Computed values

crystal  case  functional  remark  segregation energy from its most stable site in bulk Cu, mean per solute atom (negative if bound) [eV]
H at the asymmetric grain boundary (Σ75, 52.2°, (3 4̄ 0)/(2 1̄1 10)) in face-centered cubic Cu  lowest-energy configuration found, 8.34 solute atoms/nm²  r2SCAN meta-GGA  not checked against measurements; a lower structure may exist  -0.28